Compound; Symmetry; System; Method; Result
MnCu₂Zn; P4/mmm, tetragonal; -1.5% biaxial strain parallel to (001); BEEF-vdW; "D(E) averaged from about 0.4 eV below to about 0.4 eV above E_F 0.652 states/eV per atom; largest on-site spin moment 3.104 Bohr magnetons"
NbVS₄; C2/m, monoclinic; -; vdW-DF2; "D(E) averaged from about 0.4 eV below to about 0.4 eV above E_F 0.481 states/eV per atom; DOS spin polarization near E_F -29.67 %; largest on-site spin moment 1.033 Bohr magnetons"
Ge5Si7C4; Pm; -; r²SCAN; D(E) averaged from about 0.4 eV below to about 0.4 eV above E_F 0.056 states/eV per atom
ordered Sn₁.₅Si₀.₅Pb; P3m1, trigonal; at the lattice parameters of Sn₃Ge₂Si; MS-PBEl; D(E) averaged from about 0.4 eV below to about 0.4 eV above E_F 0.160 states/eV per atom
La₂NiSb; Pnma, orthorhombic; -2% strain applied along the [001] axis; r²SCAN; "D(E) averaged from about 0.4 eV below to about 0.4 eV above E_F 0.718 states/eV per atom; strain energy per atom 1.607 meV per atom; longitudinal stress in uniaxial tension (+) or compression (−) -1.010 GPa"
Ti₃B₂O; C2/m, monoclinic; -; r2SCAN+D3(BJ)-ATM; D(E) averaged from about 0.4 eV below to about 0.4 eV above E_F 0.255 states/eV per atom
Pt2GeSn; Pmma; -; r²SCAN; "D(E) averaged from about 0.4 eV below to about 0.4 eV above E_F 0.375 states/eV per atom; energy relative to the ordered Pmmn structure 50.17 meV per atom"
Ba3SrAu2O; C2/m; -; r²SCAN; D(E) averaged from about 0.4 eV below to about 0.4 eV above E_F 0.711 states/eV per atom
Co₁₀CuPd; P6̄m2, hexagonal; -; PBEsol; "D(E) averaged from about 0.4 eV below to about 0.4 eV above E_F 0.903 states/eV per atom; largest on-site spin moment 1.795 Bohr magnetons"
ordered PbWS₁.₅Se₂.₅; P3m1, trigonal; -; LDA; D(E) averaged from about 0.4 eV below to about 0.4 eV above E_F 0.578 states/eV per atom
NbMo3Se6Te2; P3m1; at 2 GPa; TM; D(E) averaged from about 0.4 eV below to about 0.4 eV above E_F 0.289 states/eV per atom
RhAgP₂O₈; C2/m, monoclinic; -; PBEsol; "D(E) averaged from about 0.4 eV below to about 0.4 eV above E_F 0.511 states/eV per atom; largest on-site spin moment 0.000 Bohr magnetons"